At the PBEsol level, neutral interstitial selenium in Ti5NaSe8 (C2/m) (supercell size: 28 atoms, reference: pure elements) shows a formation energy of 1.2 eV.